DFT results

Calculations on Ga2O(PO4) (P-1) with r2SCAN meta-GGA yield a specific heat capacity at constant volume cV (T = 298 K) of 0.539 J/(g K). With r2SCAN meta-GGA, we obtain for Y2Se2S (Cmcm, #63) a specific heat capacity at constant volume cV (T = 298 K) of 0.321 J/(g K). Calculations on Ba2HfO4 (I4/mmm, #139) with r2SCAN meta-GGA yield a specific heat capacity at constant volume cV (T = 298 K) of 0.290 J/(g K). Calculations on Bi3InMo2O12 (C2/c, #15) with r2SCAN meta-GGA yield a specific heat capacity at constant volume cV (T = 298 K) of 0.314 J/(g K).